Crystal & Case & Method & Remark & Result \\
\hline
bare Ru(0001) & band of the rock of CH3 bonded to C (mixed with the twist of CH2 bonded to C and Zn; the highest in wavenumber of 4 such; one mode per cell) at the reacting site after the step ZnEt2 → ZnEt* + Et*, 1.0 nm² cell & PBEsol & such values missed their lab check in r2SCAN+rVV10; the product may have lower forms & harmonic wavenumber 1187 cm-1 \\
m-HfO$_{2}$ & complex formed by Sc incorporated on the Hf sublattice and F incorporated on the O sublattice, charge -1, spin 1/2, on the O site with 3 Hf at a mean 2.08 Å, about C1 symmetry, nucleus: Hf with 7 O at 2.04 to 2.24 Å, 3.54 Å from the atom with the most spin & DD-PBE0 on HSE06 geometries & - & net spin on the atom (in its Voronoi cell) 0.010 electrons \\
bare Mo(110) & O atom (bonded to C and Si, and to Mo of the surface; one of 3 alike) of intact adsorbed Si(nPr)(OMe)3, coverage 0.65 per nm² & PBEsol ΔSCF on r2SCAN+rVV10 geometries & not checked against measurements; at best metastable, as a reacted form is lower & core-level O 1s binding-energy shift (relative to O bonded to C and Si in gaseous Si(nPr)(OMe)3, after adding the adsorbate-free surface's work function) 0.34 eV \\
beta-Ga$_{2}$O$_{3}$ & interstitial O, net spin 1 μB at charge -1 and 0 μB at charge -2, in a metastable form at charge -2 & HISS & one charge is never the lowest (negative U); such values missed their lab check & relaxation energy (charge -1, from the geometry of charge -2) 2.26 eV; relaxation energy (charge -2, from the geometry of charge -1) 2.51 eV \\
hydroxylated hexagonal La$_{2}$O$_{3}$(0001) at a coverage of 10.0 OH per nm² & band of the bend of OH bonded to three La (the 4th highest in wavenumber of 4 such; one mode per cell) at the reacting site after the step O-H* + O-HfCl3* → (O)2HfCl2* + HCl (earlier: HfCl4 binds at O-H and loses Cl as HCl), 1.2 nm² cell & PBEsol & not checked against measurements; one of several forms of this termination; the product may have lower forms; less sure, as it couples to atoms that were held & infrared intensity (per cell, field normal to the surface) 3.2 km/mol \\
O vacancy near the interface of HfO2/SiO2 on Si(001) (model 2) & 4.6 Å into the amorphous HfO2 from interface 3, the second interface of SiO2 with HfO2, at a site bonded to 3 Hf & HSE06 & one site in one model; not converged with the cell's size; a lower structure may be missing; this method missed its lab check & effective correlation energy U (charge +1) -0.23 eV \\
alpha-cristobalite SiO$_{2}$ (101) surface, single silanol coverage 4.9 /nm² & reaction O-Sb(OEt)2* + H → O-Sb(OEt)* + EtOH (ligand's removal by a hydrogen atom; following O-H* + Sb(OEt)3 → O-Sb(OEt)2* + EtOH; the grafted Sb is bonded to one O of the surface), 1.63 nm² cell & r2SCAN+rVV10 & - & zero-point correction to the activation barrier (from the adsorbed state) 0.04 eV; zero-point correction to the transition-state energy (relative to the separated reactants) 0.07 eV; zero-point correction to the adsorption energy before reaction 0.03 eV; zero-point correction to the reaction energy (from the separated reactants to the separated products) 0.24 eV \\
Ni impurity in a Σ3 [1$\bar{1}$0](112) symmetric tilt boundary of FCC Rh & substituting for Rh, 1.41 solute atoms per nm² & PBEsol + Landauer transport & the same calculation in r2SCAN missed its lab check on pure metals' clean boundaries; what a magnetic solute adds depends strongly on the functional; the functionals differ on the solute's moment; may not be converged; its magnetic state is unsure & specific resistance of one spin channel alone (spin up) 0.788 fΩ m²; specific resistance of one spin channel alone (spin down) 0.788 fΩ m² \\